At the DFT-r2SCAN level, tetragonal tantalum ruthenium tin telluride (Ta₂Ru₂SnTe) in I4̄2d shows a modulus of elasticity in shear of 74 GPa and a Young's modulus (Y) of 196 GPa.
According to DFT-r2SCAN, Zr8C5 in R-3m has a modulus of elasticity in shear of 101 GPa and a Young's modulus (Y) of 249 GPa.
According to DFT-r2SCAN, trigonal intermetallic FeCo₁₁ in P3̄m1 has a modulus of elasticity in shear of 97 GPa and a Young's modulus (Y) of 252 GPa.
At the DFT-r2SCAN level, ZnIn2TiO6 in R3 shows a modulus of elasticity in shear of 70 GPa and a Young's modulus (Y) of 185 GPa.
According to r2SCAN+rVV10, tetragonal ZnSbAsO₆ in P4₂nm has a modulus of elasticity in shear of 103 GPa and a Young's modulus (Y) of 265 GPa.
At the r2SCAN+rVV10 level, orthorhombic (NH₄)₂C₂O₄·H₂O in Pba2 shows a modulus of elasticity in shear of 9 GPa and a Young's modulus (Y) of 24 GPa.
According to r2SCAN+D4, monoclinic LiOH·H₂O in Pm has a modulus of elasticity in shear of 17 GPa and a Young's modulus (Y) of 46 GPa.
At the DFT-r2SCAN level, cubic yttrium aluminum oxide (YAlO₃) in Ia3̄ shows a modulus of elasticity in shear of 89 GPa and a Young's modulus (Y) of 227 GPa.